DFT results

Pr₂O₂Te (101) [No. 139], film thickness 7.6 Å
functional: PBEsol+SOC
surface energy per unit area: 0.84 J m⁻²

Nb₄Rh (112̄0) [No. 166], film thickness 9.1 Å
functional: r2SCAN meta-GGA
surface energy per unit area: 2.30 J m⁻²

Li2UBr6 [C2/m], (010) surface, 11.7 Å film
functional: PET-OMat-S+D3(BJ) (machine-learned potential)
surface energy per unit area: 0.16 J m⁻²

ScZr2Ni2 [P4/mbm], (100) surface, 7.3 Å film
functional: MACE-MPA-0 (machine-learned potential)
surface energy per unit area: 1.51 J m⁻²

PtZnIn (110) [No. 216], film thickness 6.5 Å
functional: TM
remark: doubtful: it includes the strain energy of another functional's geometry
surface energy per unit area: 1.18 J m⁻²

Ag₂HgGeSSe₃ (010) [No. 8], film thickness 12.4 Å
functional: HSE06 hybrid DFT
surface energy per unit area: 0.27 J m⁻²

AuCu3-type YPd₃ (111), film thickness 7.0 Å
functional: DFT-LDA
remark: doubtful: it includes the strain energy of another functional's geometry
surface energy per unit area: 1.77 J m⁻²

AlNbC₂ (112̄0) [No. 166], film thickness 9.3 Å
functional: vdW-DF-cx
remark: doubtful: it includes the strain energy of another functional's geometry
surface energy per unit area: 3.10 J m⁻²

W₂Pt₃Pd (110) [No. 25], film thickness 9.0 Å
functional: HSE06 hybrid DFT
remark: doubtful: it includes the strain energy of another functional's geometry
surface energy per unit area: 2.20 J m⁻²

HfZrN (112̄0) [No. 156], film thickness 4.8 Å
functional: r2SCAN meta-GGA
surface energy per unit area: 2.20 J m⁻²

KAgF₆ (112̄0) [No. 166], film thickness 3.8 Å
functional: DFT (PBEsol)
surface energy per unit area: 0.07 J m⁻²

CsCl-type ScCo (110), film thickness 13.0 Å
functional: r²SCAN+rVV10
surface energy per unit area: 2.05 J m⁻²

LiUN₂ (001) [No. 141], film thickness 16.5 Å
functional: PET-OMat-S (machine-learned potential)
surface energy per unit area: 0.66 J m⁻²

Ba₂Pt₂In (010) [No. 15], film thickness 12.4 Å
functional: r²SCAN+SOC
remark: doubtful: it includes the strain energy of another functional's geometry
surface energy per unit area: 0.83 J m⁻²

ZnO [Pnma], (100) surface, 14.2 Å film
functional: DFT-LDA
remark: doubtful: it includes the strain energy of another functional's geometry
surface energy per unit area: 0.85 J m⁻²

HgSnBi2 [Fm-3m], (110) surface, 5.4 Å film
functional: WC
remark: doubtful: it includes the strain energy of another functional's geometry
surface energy per unit area: 0.36 J m⁻²